{"formula": "W2Mo2STe7", "sg": "P3m1", "case": "V(Te)^0 defect (site 5 of 7), 36-site supercell", "xc": "r2SCAN+rVV10", "mean outward relaxation of the nearest neighbours around the defect [angstrom]": 0.476, "displacement d_max of the most displaced host atom [angstrom]": 1.773}
{"formula": "Ca3LaPt8", "sg": "Cm", "case": "Y(Ca) defect (next to 4 Ca and 12 Pt), on 1 of 9 sublattice sites", "xc": "TM", "remark": "doubtful: it includes the strain energy of another functional's geometry", "substitutional energy [eV]": -0.74}
{"formula": "MgTa2Pd9", "sg": "P4/mmm", "xc": "r²SCAN", "a [angstrom]": 3.929, "c [angstrom]": 11.82}
{"formula": "Sr4Au5Ge3", "sg": "Cm", "xc": "r²SCAN", "N(E) within ~0.4 eV of E_F [states/eV per atom]": 0.295}
{"formula": "Ba2Sc2O5", "sg": "Pbam", "case": "Cs(Ba) defect, on 1 of 8 sublattice sites", "xc": "r2SCAN+rVV10", "net spin magnetization integrated over the cell [μ_B]": 0.996, "maximum site-projected spin moment [μ_B]": 0.237}
{"formula": "V3Cu2(001)", "sg": "I4/mmm", "case": "20.6 Å thick film", "xc": "BLYP", "N(E) within ~0.2 eV of E_F [states/eV per atom]": 0.895}
{"formula": "ZrAuIn", "sg": "P6_3/mmc", "case": "Zr(Au)^0 defect, 36-site supercell", "xc": "r2SCAN+SOC", "N(E) within ~0.4 eV of E_F [states/eV per atom]": 0.501}
{"formula": "TiAu2Sn", "sg": "P4/mmm", "case": "Ti(Au)^0 defect, supercell size: 32 atoms, reference: pure elements", "xc": "GGA-PBEsol", "energy of formation [eV]": -0.41}
{"formula": "Nb5Fe4Si4", "sg": "I4/m", "case": "neutral Nb-on-Fe antisite, 26-atom cell, from the pure elements", "xc": "r2SCAN+rVV10", "remark": "doubtful: the cells may be in different spin or electronic states, so their differences needn't come from the stated change", "energy of formation [eV]": 0.62}
{"formula": "Sc3AgIn2", "sg": "P-3m1", "xc": "r²SCAN", "E_form [eV per atom]": -0.47}
{"formula": "CaRuAsF(100)", "sg": "P4/nmm", "case": "12.1 Å thick film", "xc": "GAM", "N(E) within ~0.2 eV of E_F [states/eV per atom]": 0.319}
{"formula": "Ti8Al2CN3O2", "sg": "Cm", "xc": "HSE", "remark": "doubtful: it includes the strain energy of another functional's geometry", "formation energy referenced to the P-6m2 phases of Ti4AlC2O and Ti4AlN2O [meV per atom]": -14.98}
{"formula": "Ga3Al2BAs6", "sg": "P3m1", "case": "Ge(Al) defect (site 1 of 2), on 1 of 6 sublattice sites", "xc": "GGA-PBEsol", "substitutional energy [eV]": 1.50}
{"formula": "Sc3Sb2Te", "sg": "C2/m", "case": "Mn(Sb) defect, on 1 of 10 sublattice sites", "xc": "GGA-PBEsol", "substitutional energy [eV]": 4.19}
{"formula": "potassium calcium chloride", "sg": "Cmcm", "case": "Bi(Ca) defect, on 1 of 6 sublattice sites", "xc": "HSE", "remark": "doubtful: it includes the strain energy of another functional's geometry", "substitutional energy [eV]": 6.15}
{"formula": "LaZrGe", "sg": "I4/mmm", "case": "Bi(Ge) defect, on 1 of 10 sublattice sites", "xc": "TASK", "N(E) within ~0.4 eV of E_F [states/eV per atom]": 1.071}